Calculated properties

[PET-MAD-S 1.6 (machine-learned potential)] ordered Cs1.5K1.5H2F (C2): atomic volume = 26 Å³ per atom
[r2SCAN+D3(BJ)-ATM] Ba2GeBi2 (C2/m), substitutional Rb impurity at the Ba site (Rb_{Ba}) (10-fold site), sublattice concentration 1/12: ΔE_sub = 1.7 eV
[DFT (r2SCAN)] ordered Si3.5Ge1.5C2 (R3), neutral vacant Si site (Va_{Si}) (next to 3 C), 42-atom simulation cell, with respect to the elemental phases: defect formation enthalpy ΔH_f = 2.9 eV
[MACE-MPA-0 (machine-learned potential)] VWMoMn (F-43m), Nb substituting for V, 1 in 8: ΔE_sub = 0.3 eV
[PBEsol+SOC] SrAuCuGe2 (I-4m2): DOS within ~0.2 eV of E_F = 0.326 states/eV per atom
[DFT (r2SCAN)] ordered Mg0.5Cd1.5SnO4 (Pm), neutral Cd antisite on the Mg site (Cd_{Mg}), 56-atom simulation cell, with respect to the elemental phases: defect formation enthalpy ΔH_f = 3.1 eV
[DFT-PBEsol] ZrCo4Ge6 (I-42m), (001) surface, 8.5 Å film: DOS within ~0.2 eV of E_F = 0.533 states/eV per atom
[GAM] FrK2Au3Bi2 (R-3m): average electron effective mass = 0.17 m0
[PBEsol+DMFT] MAX-phase Cr2GaN, substitutional Ni impurity at the Cr site (Ni_{Cr}), sublattice concentration 1/16: largest long-lived d-shell local moment in the paramagnetic state = 1.228 Bohr magnetons, largest instantaneous d-shell magnetic moment = 2.288 Bohr magnetons
[DFT-PBEsol] Pt14BiSi20 (P1), far pair: DOS within ~0.4 eV of E_F = 0.278 states/eV per atom
[EAM (force field)] W4Ta7Mo5 (P-43m): aggregate shear-wave velocity V_S = 2.534 km/s, θ_D from elastic constants = 330.9 K
[HSE06+D3] HfSn2S3Se3 (R3), sheet, 1 layer (remark: doubtful): ionisation energy = 6.6 eV